Simulation summary

1. NbZrO4 in P21, #4: SevenNet-0 (machine-learned potential) G_VRH 59.49 GPa, VRH-averaged elastic modulus E 156.9 GPa, ν_VRH 0.319, longitudinal sound velocity v_l (polycrystalline) 6.175 km s⁻¹, polycrystalline transverse sound velocity 3.187 km s⁻¹, θ_D from elastic constants 467.6 K
2. YAP (AlYO3): HSE06@PBE calculated minimum vertical band gap 7.700 eV
3. Ni3Pt in Pmmm, #47, +0.8% strain applied along the [010] axis: WC calculated electronic band gap 0.00 eV
4. ZrO2 in Pca21, #29: HSE06@PBE calculated electronic band gap 5.86 eV [lab value: ZrO2 (phase not stated): band gap = 5.8 eV (indirect)]
5. ReSSe in P63mc, #186, P = 2 GPa: rev-vdW-DF2 DOS within ~0.2 eV of E_F 0.724 states/eV per atom
6. Ga6P5As in P3m1, #156, biaxial ε_∥ = +2%, (0001) plane: PET-OMAD-S (machine-learned potential) volume 21.2 Å³/atom
7. TaScSbP in P-6m2, #187, P-6m2-ordered, unlike-pair fraction 5%: RPBE DOS within ~0.4 eV of E_F 0.447 states/eV per atom
8. Sn2SeTe in P4/mmm, +1.5% biaxial strain in the (100) plane: DFT-PBEsol strain energy E_s 3.846 meV/atom, average in-plane stress (tensile positive) 1.411 GPa
9. wurtzite GaN in P63mc, #186, +0.5% strain applied along the [11-20] axis: DFT-PBEsol strain energy E_s 0.270 meV/atom, σ_uniaxial (tensile > 0) 1.422 GPa
10. CdZnTe2 in R3m: DFT-r2SCAN calculated electronic band gap 1.22 eV
11. TiMoH in Cm, -1% uniaxial strain along [001]: DFT-PBEsol largest Ti–ligand distance in the first coordination shell 1.880 Å, ⟨ε_⊥⟩ 0.430 %
12. Hg6Si2O7 in C2/m: PBE+D3(BJ) electron band mass 0.66 m_e